First-principles data

Within RPBE ΔSCF on r2SCAN+rVV10 geometries, a surface Mo atom (bonded to O and 10 Mo, and to 2 O of the adsorbate; 1.1 Å below the adsorbate-free surface's top heavy atom; Mo-O 2.23 Å, Mo-Mo 2.60 to 3.22 Å, Mo-adsorbate O 2.13 to 2.23 Å) beside reacted hexafluoroacetylacetone (enol) (split into C5HF6O2 (on Mo) and H (on O)) on Mo(110)-(2×1) with 0.5 ML of O in threefold hollow sites (adsorbate coverage of 0.89 per nm²) (remark: its lab check passed, but had no case like this; other products may be lower) is found to have a Mo 3d5/2 core-level binding energy relative to E_F (calibrated against one experimental peak) of 228.25 eV and a Mo 3d5/2 chemical shift referenced to the substrate's own Mo 3d5/2 line of 0.35 eV.